Calculated properties

According to PBEsol, ZrInGa2 in I-4m2 has an elastic Debye temperature of 370.5 K.

According to PBEsol, RbNaAsH in P3m1 has an elastic Debye temperature of 201.5 K.

At the PBEsol level, BaO2 in Cmcm shows an elastic Debye temperature of 206.9 K.

According to HSE06, In4NP2Sb in P3m1 has an elastic Debye temperature of 256.8 K.

At the r2SCAN level, Sn3PbS3Se in Cm shows an elastic Debye temperature of 194.9 K.

At the PBEsol level, NaCaMgInBr6 in R3 shows an elastic Debye temperature of 166.0 K.

According to LDA, CuHg2AlTe4 in I-42m has an elastic Debye temperature of 178.5 K.

According to PBEsol, LaAlSeS in Pm has an elastic Debye temperature of 328.2 K.

At the PET-OMat-S (machine-learned potential) level, Ga3In2Bi3Sb2 in C2 shows an elastic Debye temperature of 176.7 K.

At the PET-MAD-S 1.6 (machine-learned potential) level, GaAl3As3Sb in Pmm2 shows an elastic Debye temperature of 333.8 K.

At the PBEsol level, Ti2Pt2TlSb in I-42d shows an elastic Debye temperature of 262.6 K.

At the PBEsol level, Ag5Li in Pmmm shows an elastic Debye temperature of 232.6 K.

According to PBEsol, RuNiGe2 in P4/mmm has an elastic Debye temperature of 313.7 K.

At the PBEsol level, Cd2HgZnTe3S in Pmm2 shows an elastic Debye temperature of 174.3 K.

According to PBEsol, Cu2P in Fm-3m has an elastic Debye temperature of 397.4 K.

According to PBEsol, Ba5V4O15 in P-3m1 has an elastic Debye temperature of 364.7 K.

At the PBEsol level, CaCu2O4 in Pmna shows an elastic Debye temperature of 416.9 K.

At the r2SCAN level, TiSiO4 in P2/c shows an elastic Debye temperature of 910.1 K.

At the HSE06 level, TiNbMoSi in P4mm shows an elastic Debye temperature of 477.6 K.

According to PET-OMat-S (machine-learned potential), Pb4Sn2SeSTe4 in Cm has an elastic Debye temperature of 132.9 K.

According to PBEsol, In3AlSbPAs2 in Cm has an elastic Debye temperature of 256.5 K.

According to PBEsol, Ti2PtNiGe2 in R3m has an elastic Debye temperature of 386.6 K.

At the r2SCAN level, CsMgBeCl5 in P1 shows an elastic Debye temperature of 160.8 K.

At the PET-OMat-S (machine-learned potential) level, In4AlAs3Sb2 in Imm2 shows an elastic Debye temperature of 227.5 K.